Computed values

Crystal & Symmetry & Case & Theory & Average volume per atom [Å³ per atom] \\
\hline
SnC7 & Pmm2 & at 2 GPa & LDA & 7 \\
Fe₆PtGa & P4/mmm & - & PET-OMat-S (machine-learned potential) & 13 \\